Formula & Symmetry & Case & Method & Remark & Result \\
\hline
process Mo(NH3)F4(a) → Mo(NH2)(HF)F3(a) on a β-Mo2N(001) slab terminated by Mo/N & - & - & optB88-vdW//rev-vdW-DF2 & this method puts whole depositions too far uphill & surface reaction energy ΔE, each adsorbate in its own cell 0.84 eV \\
the first transition state in the aqueous cleavage of the Ga-P bond of Ga(OH)2(H2O)-PH2 (a cluster model of GaP) by HF & - & 2 further explicit waters, etchant at 1 mol/L, a path on which the metal first binds the new group; at this point: Ga-F forms, Ga-O breaks and 2 H transfers & B3LYP-D4/C-PCM & - & d(Ga–P) for the bond to the leaving group 2.332 Å; absolute value of the imaginary frequency 180 cm^-1; incipient Ga–F bond length 2.370 Å; angle between the incoming and leaving groups at the reaction center 86 deg \\
gaseous CHCl2Br & - & name: bromodichloromethane & binary-encounter-Bethe (BEB) theory on Hartree-Fock orbitals with an ωB97M-V threshold & not checked against measurements & total electron ionization cross section at 100 eV 11.4 Å²; total electron ionization cross section at 200 eV 8.82 Å²; total electron ionization cross section at 500 eV 5.05 Å²; total electron ionization cross section at 1000 eV 3.03 Å² \\
gas-phase abstraction Pt(MeCp)(CH3)3 + NH2 → Pt(cyclo[C(CH2)CHCHCHCH])(CH3)3 + NH3 & - & - & ωB97X-D3(BJ) & - & distance between the C and H atoms of the reacting bond in the first reactant 1.10 Å; C–H Mayer bond order in the first reactant (reacting bond) 0.95; Hirshfeld charge of Pt in the first reactant 0.49 e; Hirshfeld (stockholder) charge on the carbon atom at the site of reaction in the first reactant -0.11 e \\
zinc-blende gallium(III) arsenide & - & Bi_Ga, charge state q = 0 & r²SCAN + T-matrix & not checked against measurements & phonon-scattering resonance frequency f_res 1.2 THz \\
the gas-phase dissociative electron attachment e⁻ + AlCl2(SH) → AlCl(SH)⁻ + Cl & - & - & r²SCAN-D4//ωB97X-D3(BJ) & not checked against measurements & minimum energy thermochemically required for the reaction at 0 K 2.97 eV \\
MeOH adsorbed on β-Si3N4(0001) with 6.0 NH2 and 6.0 NH per nm² & - & coverage 0.67 per nm², intact & r²SCAN+rVV10 & - & net Bader charge of the adsorbate -0.04 e; vacuum-level change caused by the adsorbate 0.16 eV \\
reaction SiCl* → Cl* + Si* on Si-terminated HfSi(210) (axes b < c < a) & - & - & RPBE//rev-vdW-DF2 & - & activation energy from the adsorbed reactant 0.18 eV \\
N at the Σ3 (111)[1-10] symmetric tilt grain boundary in fcc Cu & - & one solute atom per 0.66 nm² & DFT-r2SCAN & this method missed its lab check & solute trapping energy at the most stable trap site relative to an interstitial site in bulk Cu, negative if trapped -0.09 eV \\
low-density a-InGaZnO4 model with ρ = 5.53 g·cm⁻³ & - & O atom (bonded to 3 In and 1 Zn; to 3 In without the defect; 3.46 Å from the defect) at an O vacancy (charge 0; the missing O was bonded to 2 In and 1 Ga; nearest metals Ga at 1.8 Å, In at 1.8 Å, In at 2.7 Å, Ga at 2.9 Å and Zn at 3.3 Å) & DFT-r2SCAN & not checked against measurements; a learned potential made the glass; with the core hole its sign may differ & initial-state O 1s binding energy relative to the average for oxygen in the defect-free film -0.78 eV; defect-induced initial-state shift in the O 1s binding energy of the same atom -0.01 eV \\
bare Si(100), with buckled dimers (p(2×2)) & - & Al atom (in CH3AlCl; bonded to C and Cl, and to 2 Si of the surface) of reacted AlMe2Cl (split into CH3AlCl (on Si) and CH3 (on Si)), coverage 0.85 per nm² & r²SCAN+rVV10 & other products may be lower & Al-C bond distance 1.95 Å; Al-Cl bond distance 2.13 Å; shortest adsorbate–surface Al–Si distance 2.55 Å; longest Al–Si(surf) bond length 2.65 Å; height relative to the topmost heavy atom of the surface before adsorption 1.6 Å \\
HfO2(001) (monoclinic phase, bare surface) & - & etch step HF(g) → F (on 2 Hf) + H (on 1 O) (HF splitting its H-F bond, starting over Hf and O), 1.06 nm² surface cell & rev-vdW-DF2//r²SCAN+rVV10 & not checked against measurements; other bonds change too; the surface is metastable, as it has a lower form & ΔE of the same dissociation (separated reactants → most stable product found, not necessarily bonded as written) -2.82 eV \\
amorphous In-Ga oxide (In:Ga = 3:1) & - & Ga atom (with a share of the trapped electrons; neighbours O at 1.91, 1.94 and 2.02 Å; nearest metal In at 2.91 Å; 1.58 Å from the defect) at an O vacancy (charge 0; the missing O was bonded to 2 In and 1 Ga; nearest metals Ga at 1.6 Å, In at 2.2 Å, In at 2.6 Å, Ga at 3.0 Å and In at 3.6 Å) & DFT-r2SCAN & not checked against measurements; a learned potential made the glass; with the core hole its sign may differ & initial-state Ga 1s binding energy relative to the average for gallium in the defect-free film 0.25 eV; defect-induced initial-state shift in the Ga 1s binding energy of the same atom 0.18 eV \\
alpha-aluminium oxide & R-3c, #167 & Os_Al, M_tot = 3 μ_B at q = +2, M_tot = 2 μ_B at q = +1 & DFT-r2SCAN & such barriers missed their lab check, and real ones can be far lower & classical hole capture barrier at charge +1 from the configuration coordinate diagram 0.13 eV; ΔE_b for h⁺ capture (Marcus), initial charge state +1 0.12 eV \\
HMe-amd adsorbed on Sc/Si-terminated ScSi(010) (axes c < a < b) & - & HMe-amd: N,N'-dimethylacetamidine & detailed balance with unit sticking on r²SCAN+rVV10//rev-vdW-DF2 & the same calculation in rev-vdW-DF2 missed its lab check on binding energies; the program warned about an electronic state & log10 of the thermal desorption rate constant k_des in s⁻¹ at 200 °C 0.4; log10 of the thermal desorption rate constant k_des in s⁻¹ at 300 °C 3.5; log10 of the thermal desorption rate constant k_des in s⁻¹ at 400 °C 5.7 \\
diamond (carbon) & - & Al_i, q = -1 & HSE06 (partly with r²SCAN force constants) + T-matrix & not checked against measurements; from a small supercell, whose images affect the defect strongly & phonon-scattering resonance frequency f_res 9.9 THz \\
alpha-quartz silicon dioxide & - & F_O-V_Si pair, charge 0, spin 1/2, about C1 symmetry, nucleus: O with 2 Si at 1.61 to 1.62 Å, 2.52 Å from the atom with the most spin & r²SCAN on HSE06 geometries & in a test radical the isotropic part was over 25% off the all-electron value & ¹⁷O hyperfine coupling (A_xx + A_yy + A_zz)/3 -5.48 MHz; b(¹⁷O) in A∥ = a + 2b -12.4 MHz \\
Sc(CH3)I2 on Al/Sc-terminated Al3Sc(111) & - & - & rev-vdW-DF2 & - & smallest bond length between Sc of the adsorbate and Al of the surface 2.81 Å; shortest bond from adsorbate Sc to surface Sc 3.47 Å; smallest bond length between C of the adsorbate and Sc of the surface 2.51 Å; smallest bond length between I of the adsorbate and Sc of the surface 2.97 Å; length of the Sc–C bond in the adsorbed state 2.25 Å; length of the C–H bond in the adsorbed state 1.11 Å \\
monoclinic hafnium zirconate & Pc, #7 & Mg_Hf-H_i pair, polar orthorhombic phase, Hf and Zr in alternate (001) planes, charge -1, atom: Mg with 7 O at 2.06 to 2.43 Å, part of the defect & DFT-r2SCAN & - & QTAIM atomic charge of Mg in the ground state 1.71 e \\
amorphous indium gallium zinc oxide with an atomic ratio of In:Ga:Zn = 4:1:1 & - & In atom (bonded to 5 O; 2.92 Å from the defect) at an O vacancy holding two H (charge +2; as one H on metal and a hydroxyl; the missing O was bonded to 3 In and 1 Ga; nearest metals In at 2.2 Å, In at 2.2 Å, In at 2.3 Å, Ga at 2.4 Å and In at 3.1 Å) & HSE06 on r²SCAN geometries & such values missed their lab check, which had only other elements; a learned potential made the glass & C_Q (e²qQ/h) of ¹¹⁵In -148 MHz \\
SiHN(CH3)2 on Ni/Si-terminated NiSi(111) & - & - & rev-vdW-DF2 & - & net Bader charge of the adsorbate -0.27 e; adsorption-induced work function change at a coverage of one adsorbate per 1.16 nm² -0.87 eV; highest harmonic vibrational frequency of the adsorbate 3022 cm^-1 \\
1,3-cyclohexadiene adsorbed on Co(0001) & - & chd: 1,3-cyclohexadiene & detailed balance with unit sticking on optB88-vdW//rev-vdW-DF2 & the same calculation in rev-vdW-DF2 missed its lab check on binding energies & log10 of the thermal desorption rate constant k_des in s⁻¹ at 200 °C 0.8; log10 of the thermal desorption rate constant k_des in s⁻¹ at 300 °C 3.7; log10 of the thermal desorption rate constant k_des in s⁻¹ at 400 °C 5.8 \\
bond scission in Ta(CH3)(NH2)Cl2* to give Ta(NH2)Cl2* and CH3* on the N-terminated ε-TaN(10-11) slab & - & - & optB88-vdW//rev-vdW-DF2 & the same calculation in rev-vdW-DF2 missed its lab check; the barrier may be too low, as DFT didn't follow the whole path & activation energy from the adsorbed reactant 0.56 eV \\
gas-phase dissociative ionization e⁻ + CF3COMe → CF3 + CH3CO⁺ + 2 e⁻ & - & parent molecule: 1,1,1-trifluoroacetone & CCSD(T)//ωB97X-D3(BJ) & - & minimum energy thermochemically required for the reaction at 0 K 10.56 eV \\